Q: What does r2SCAN meta-GGA give for a Ga atom (bonded to 4 O at 1.83 to 1.93 Å) in amorphous InGaZnO4 of low density (5.53 g/cm³) (defect-free, quenched sample 4) (remark: such values missed their lab check; a learned potential made the glass)?
A: The ⁷¹Ga QCC (C_Q) is 20.5 MHz and the quadrupolar asymmetry parameter η_Q is 0.36.